formula & symmetry & functional & remark & energy of mixing from LuScTa2O8 and YScTa2O8 in the C2 structure [meV/atom] \\
\hline
Lu1 O16 Sc2 Ta4 Y1 & C2 & rSCAN & doubtful: it includes the strain energy of another functional's geometry & 0.172 \\